Simulation summary

Task: estimate the DFT-LDA result for Cd6Te5Se (space group Cm) (remark: doubtful: the gap is so narrow that the bands may be inverted).
Answer: harmonic mean of the directional hole effective masses 0.092 mₑ

Q: What does LAK give for CsLiMnTe2 (space group I-4m2) (+1.6% biaxial strain in the (001) plane, other dimensions held) (remark: not the ground state)?
A: The largest on-site spin moment is 4.425 μ_B.

Task: estimate the PET-OMAD-S (machine-learned potential) result for Ag2B2TeS2Se (space group C2) (+1.2% biaxial strain in the (001) plane).
Answer: strain energy 1.586 meV/atom and average in-plane stress (tensile positive) 1.261 GPa

Q: What does r2SCAN+D3(BJ) give for YFClI (space group R3m)?
A: The VRH shear modulus G is 15.28 GPa, the Young's modulus E in the Hill approximation is 39.31 GPa, the single-crystal elastic constant C11 is 103.3 GPa, the single-crystal elastic constant C12 is 46.15 GPa and the single-crystal elastic constant C13 is 7.50 GPa.